Simulation summary

aqueous cleavage of the Si-F bond of Si(SiH3)3-F (a cluster model of silicon after a halogen's etch) by water (helped by F⁻), 3 further explicit waters, etchant at 1 mol/L, associative path / B3LYP-D4/C-PCM (remark: this method missed its lab check) / Gibbs energy rise at 25 °C (between the two points that set ωB97M-V's barrier): 44.8 kJ/mol
the aqueous cleavage of the B-N bond of B(OH)2-NHBH2 (a cluster model of boron nitride) by OH⁻, 3 further explicit waters, etchant at 1 mol/L, associative path / B3LYP-D4/C-PCM (remark: this method missed its lab check) / Gibbs energy rise at 25 °C (between the two points that set ωB97M-V's barrier): 73.9 kJ/mol
HF-facilitated water attack on cluster-modeled SiO2 (Si(OSiH3)2(OH)-OSiH3) with Si-O bond rupture in an aqueous medium, 3 further explicit waters, etchant at 1 mol/L, associative path / B3LYP-D4/C-PCM (remark: this method missed its lab check) / Gibbs energy rise at 25 °C (between the two points that set ωB97M-V's barrier): 92.0 kJ/mol
aqueous cleavage of the Sn-O bond of Sn(OH)3-OGa(OH)2(H2O) (a cluster model of an oxide of In, Ga, Zn or Sn, such as IGZO or ITO) by oxalic acid, 3 further explicit waters, etchant at 1 mol/L, a path on which the metal first binds the new group / B3LYP-D4/C-PCM (remark: this method missed its lab check; the metal has fewer neighbors than in many solids, so may react far more easily than its film; the metal may hold too few waters; ωB97M-V's barriers on metals are below measured ones; forms with a further bridge, which can be much lower, were left out) / Gibbs energy rise at 25 °C (between the two points that set ωB97M-V's barrier): 47.0 kJ/mol
the aqueous cleavage of the Y-O bond of Y(OH)2(H2O)-OSi(OH)3 (a cluster model of a silicate of Y) by HF2⁻, 3 further explicit waters, etchant at 1 mol/L, a path on which the metal first binds the new group / B3LYP-D4/C-PCM (remark: this method missed its lab check; the metal has fewer neighbors than in many solids, so may react far more easily than its film; the metal may hold too few waters; ωB97M-V's barriers on metals are below measured ones; forms with a further bridge, which can be much lower, were left out) / Gibbs energy rise at 25 °C (between the two points that set ωB97M-V's barrier): 40.5 kJ/mol
the aqueous cleavage of the Si-Si bond of Si(SiH3)F2-SiH3 (a cluster model of silicon) by HF with H3O⁺, 3 further explicit waters, etchant at 1 mol/L, its parts already together, associative path / B3LYP-D4/C-PCM (remark: this method missed its lab check) / Gibbs energy rise at 25 °C (between the two points that set ωB97M-V's barrier): 132.3 kJ/mol
aqueous Si(OH)3-OSiH3 + HF reaction (Si–O cleavage, SiO2 cluster model), 2 further explicit waters, etchant at 1 mol/L, associative path / B3LYP-D4/C-PCM (remark: this method missed its lab check) / Gibbs energy rise at 25 °C (between the two points that set ωB97M-V's barrier): 71.5 kJ/mol
rupture of the silicon–oxygen bond of the low-k organosilicate model compound Si(CH3)3-OSiH3 by the NH2O⁻ anion in an aqueous medium, 3 further explicit waters, etchant at 1 mol/L, associative path / B3LYP-D4/C-PCM (remark: this method missed its lab check) / Gibbs energy rise at 25 °C (between the two points that set ωB97M-V's barrier): 72.4 kJ/mol